Computed values

Q: What does DD-PBE0 on HSE06 geometries give for interstitial Fe in monoclinic HfO2 (space group P21/c) (charge 0, spin 1, about C1 symmetry, nucleus: O with 4 Hf at 2.16 to 2.32 Å and 1 Fe at 2.41 Å, 2.41 Å from the atom with the most spin) (remark: the sign means little, as η is near 1)?
A: The quadrupole coupling eQVzz/h of ¹⁷O is 0.76 MHz.

Q: What does r2SCAN on HSE06 geometries give for the V_O-V_O complex in ZnO (zinc oxide) (charge +1, spin 1/2, about C1 symmetry, nucleus: O with 4 Zn at 1.93 to 2.01 Å, 3.22 Å from the atom with the most spin) (remark: this charge is never the stable one)?
A: The quadrupole coupling eQVzz/h of ¹⁷O is -0.79 MHz and the net spin on the atom (in its Voronoi cell) is 0.029 electrons.

Task: estimate the PBEsol on HSE06 geometries result for the Hᵢ-Hᵢ complex in rutile (titanium dioxide) (charge +1, spin 1/2, about C1 symmetry, nucleus: O with 3 Ti at 1.87 to 2.03 Å, 2.03 Å from the atom with the most spin) (remark: this charge is never the stable one; the sign means little, as η is near 1).
Answer: quadrupole coupling eQVzz/h of ¹⁷O 0.98 MHz

Task: estimate the r2SCAN on HSE06 geometries result for the Ge_Si-N_O complex in quartz (silica) (space group P3₂21) (charge +1, spin 1, about C1 symmetry, nucleus: O with 2 Si at 1.58 to 1.64 Å, 2.67 Å from the atom with the most spin).
Answer: quadrupole coupling eQVzz/h of ¹⁷O -4.97 MHz and net spin on the atom (in its Voronoi cell) 0.036 electrons